First-principles data

| formula | space group | system | method | result | experiment |
|---|---|---|---|---|---|
| Tl3VO4 | Imm2, no. 44 | uniaxially strained by +1.5% along [100], zero transverse strain | HSE06 hybrid DFT | theoretical direct band gap 3.626 eV | - |
| NaGeAs | P63mc | - | r2SCAN meta-GGA | crystallographic density Dx 4.042 g cm⁻³; average nearest-neighbor distance ⟨dNN⟩ 2.697 Å; unit cell dimension a 3.782 Å; lattice parameter c 11.31 Å; mean distance d_avg of the 3 nearest atoms from the As site 2.508 Å | - |
| Ru3Rh | Pmm2 | - | r²SCAN+rVV10 | cell volume per atom 13.4 Å³ per atom | - |
| hcp Ti | - | uniaxial [11-20] strain of -1% | GGA-PBEsol | theoretical VBM–CBM gap 0.00 eV | unstrained Ti (P63/mmc): band gap = 0 eV (a metal, no gap) |
| LaPtSn | P-6m2, no. 187 | ε_biax = -3.6% in the (11-20) plane | r2SCAN meta-GGA | (11-20) out-of-plane strain 3.978 % | - |
| ordered YRu2GeAs0.5P0.5 | Amm2, no. 38 | - | PET-OMAD-S (machine-learned potential) | cell volume per atom 16.7 Å³ per atom | - |
| Cs3HF2 | P-3m1, no. 164 | - | PET-MAD-S 1.6 (machine-learned potential) | cell volume per atom 28.5 Å³ per atom | - |
| SrRhSn | P4/nmm, no. 129 | - | HSE06 hybrid DFT | cell volume per atom 25.8 Å³ per atom | - |
| CaSnO2 | Pmmn, no. 59 | - | HSE06 hybrid DFT | theoretical direct band gap 1.329 eV | - |
| ordered Lu2Te2.5S0.5 | Pm, no. 6 | - | r2SCAN meta-GGA | cell volume per atom 32.3 Å³ per atom | - |
| Ba2InPO6 | Fm-3m, no. 225 | - | GGA-PBEsol | effective mass of electrons 0.18 m0 | - |
| ZrSn3S8 | R-3m | - | rVV10 | Hill shear modulus 18.27 GPa; Young's modulus (Voigt–Reuss–Hill average) 46.69 GPa; c11 106.5 GPa; c12 31.17 GPa; c13 14.89 GPa | - |
| Hf4Sn2Bi3Sb3 | Fmm2, no. 42 | - | GGA-PBEsol | theoretical VBM–CBM gap 0.00 eV | - |
| Mg2TeH2 | I4/mmm | - | PET-MAD-S 1.6 (machine-learned potential) | Hill shear modulus 25.40 GPa; Young's modulus (Voigt–Reuss–Hill average) 66.37 GPa; c11 136.2 GPa; c12 28.91 GPa; c13 22.90 GPa; c33 99.65 GPa | - |
| Y6Si3Te2S | C2/m, no. 12 | - | MACE-MPA-0 (machine-learned potential) | incompressibility 66 GPa | - |
| Fe2NiB2 | P2/m, no. 10 | - | DFT-LDA | net magnetic moment μ 0.55 μB/atom | - |
| YSc3O8 | Cm, no. 8 | - | r2SCAN meta-GGA | cell volume per atom 11.1 Å³ per atom | - |
| Ru3AlNi2 | P3m1, no. 156 | - | GGA-PBEsol | cell volume per atom 12.5 Å³ per atom | - |
| NbB2 | R-3m, no. 166 | - | r²SCAN-L | average DOS within approximately ±0.2 eV of the Fermi level 0.525 states/eV per atom; average Fermi velocity 4.675 10⁵ m/s | - |
| MgAl2Te4 | I-4 | - | N12 | effective mass of electrons 0.26 m0 | - |
| ordered GaSb0.875As0.125 | F-43m, no. 216 | - | GGA-PBEsol | highest Gamma-point phonon wavenumber of the calculated cell 222.8 1/cm; energy of mixing ΔE_mix (reference states: GaAs and GaSb, both in space group F-43m) 13.09 meV per atom | - |
| ZrTiTe4 | P2/m | -3% uniaxial strain along [001] | HSE06+D3(BJ) | softest optical mode frequency at q = 0 (negative if unstable) 80.10 1/cm | - |
| Rb2TiF4Cl2 | C2/m | - | r2SCAN meta-GGA | theoretical direct band gap 3.758 eV | - |
| ScAuAg | I4mm, no. 107 | uniaxial [110] strain of +1% | r²SCAN+SOC | average DOS within approximately ±0.2 eV of the Fermi level 0.353 states/eV per atom; average Fermi velocity 5.606 10⁵ m/s; strain energy per atom 1.012 meV per atom; uniaxial stress (+ tensile, − compressive) 1.793 GPa | - |